Computed values

When 121Sb Mössbauer spectroscopy of BiSnRb<sub>3</sub>Sb<sub>2</sub> [Cm, No. 8] is calculated with r2SCAN+rVV10, the mean isomer shift δ with respect to InSb is -0.82 mm/s.
When 121Sb Mössbauer spectroscopy of AuSr<sub>2</sub>Sb<sub>2</sub> [C2/m, No. 12] is calculated with r2SCAN+rVV10, the mean isomer shift δ with respect to InSb is 0.87 mm/s.